First-principles data

| Compound | Symmetry | Case | Theory | Remark | Result |
|---|---|---|---|---|---|
| Hf3NbMo2N6 | #146 | W substitutional on Nb, 1 in every 4 substituted | PBEsol | - | substitution energy 1.4 eV |
| Ti2ZnAl3 (100) | #65 | 7.7 Å thick layer | HSE06 | - | density of states within about 0.2 eV of the Fermi level 0.334 states/eV per atom |
| Ti12Al6CN5 | P-31m | - | r2SCAN | - | density of states within about 0.4 eV of the Fermi level 0.427 states/eV per atom; energy of mixing from Ti2AlN and Ti2AlC in the P63/mmc structure -5.156 meV/atom |
| AcHO2 (100) | #4 | 8.5 Å thick layer | rMGGAC | - | electron affinity 0.8 eV |
| PdCuO2 | #166 | - | r2SCAN | - | calculated band gap 0.0 eV |
| Nb5Se4 | #87 | Pb substitutional on Nb (7-fold site), 1 in every 15 substituted | r2SCAN | - | substitution energy 3.2 eV |
| CoPtNi5 | R3m | (11-20) surface, 5.1 Å film | EAM (force field) | - | surface energy 2.2 J/m2 |
| MgSnPAs | I212121 | Ca substituting for Mg, 1 in 10 | r2SCAN | - | substitution energy -0.4 eV |
| InBiTe | Pnma | (010) surface, 8.9 Å film | HISS | - | electron affinity 4.3 eV |
| Sc2Te3 (11-20) | #148 | 14.1 Å thick layer | HSE06 | - | ionization energy 5.9 eV |
| WAl (001) | #227 | 10.9 Å thick layer | mBEEF | doubtful | density of states within about 0.2 eV of the Fermi level 0.535 states/eV per atom |
| HfPdZn4 | #191 | Cd substitutional on Zn, 1 in every 24 substituted | optPBE-vdW | - | density of states within about 0.4 eV of the Fermi level 0.357 states/eV per atom |
| NbCo3NiAg | #160 | - | PET-OMat-S (machine-learned potential) | - | formation energy 0.0 eV/atom |
| MgSc2Al9 | #123 | neutral Al antisite on the Sc site, 48-site supercell | r²SCAN+D3(BJ)-ATM | - | density of states within about 0.4 eV of the Fermi level 0.349 states/eV per atom |
| MgAl2O4 | Cmcm | Ni substituting for Mg, 1 in 6 | SCAN+rVV10 | - | calculated widest gap near the Fermi level 2.607 eV; calculated gap between filled and empty levels 2.607 eV |
| CsSnFBr2 | #2 | neutral missing Br atom (site 1 of 2), 30-atom simulation cell, with respect to the elemental phases | LDA | doubtful: it includes the strain energy of another functional's geometry | formation energy 3.5 eV |
| Cs2CaClI3 | #71 | - | r²SCAN+D3(BJ) | - | mean electron effective mass 0.36 m_e |
| Ag2CuSn | #6 | - | PET-MAD-S 1.6 (machine-learned potential) | - | bulk modulus 90 GPa |
| La4RuAu | C2/c | (010) surface, 12.7 Å film | r2SCAN | - | density of states within about 0.2 eV of the Fermi level 1.052 states/eV per atom |
| HfTiPt2Se8 | C2 | - | TASK | - | mean electron effective mass 0.48 m_e |
| Ti3NbCo8 | Cm | neutral Co vacancy (site 1 of 4), 36-atom cell, from the pure elements | r²SCAN+rVV10 | - | formation energy 1.7 eV |
| TaPd3 | Pmmn | (100) surface, 11.3 Å film | PBEsol | - | work function 4.9 eV |
| Ta3TiVC5 | #107 | - | PBEsol | - | elastic constant C33 712.6 GPa; elastic constant C44 185.7 GPa; Poisson's ratio (Hill average) 0.215; longitudinal speed of sound in a polycrystal 7.456 km/s; transverse speed of sound in a polycrystal 4.490 km/s; elastic Debye temperature 677.5 K |
| BeZnS2 (11-20) | #8 | 3.6 Å thick layer | MS1 | - | calculated smallest direct gap 4.337 eV |